DFT results

When CO₂ adsorbed on Rh(211) with an O precoverage of 7.5 nm⁻² (in-plane cell area 1.07 nm²) is calculated with r²SCAN+rVV10//rev-vdW-DF2 (remark: the same calculation in rev-vdW-DF2 missed its lab check on clean surfaces; the slab's lower magnetic state isn't used), the adsorption energy (negative if bound) is -0.41 eV. We ran optB88-vdW//rev-vdW-DF2 on N2O adsorbed on Mo(110) precovered with 2.3 acac per nm² (1.75 nm² cell, acac: acetylacetonate) (remark: the same calculation in rev-vdW-DF2 missed its lab check on clean surfaces; the layer rearranges into a higher form than its reference, and a lower one may exist; an adsorbed state may be short-lived; it may split as it lands; the layer has a lower arrangement that the search missed) and found that its adsorption energy (negative if bound) is -2.92 eV. When CH₃* on PhEt-covered Ru(10-15) (1.8 PhEt nm⁻²) (1.69 nm² cell, PhEt: ethylbenzene) is calculated with rev-vdW-DF2 (remark: this method missed its lab check on clean surfaces), the adsorption energy (negative if bound) is -2.45 eV. We ran RPBE//rev-vdW-DF2 on MoO2Cl2 adsorbed on Si-terminated Mo3Si(110) precovered with 17.7 Si per nm² (1.35 nm² cell) (remark: the same calculation in rev-vdW-DF2 missed its lab check on clean surfaces; the surface itself rearranges; the layer rearranges into a higher form than its reference, and a lower one may exist; an adsorbed state may be short-lived; the search may have missed a lower arrangement of the layer) and found that its adsorption energy (negative if bound) is -1.04 eV.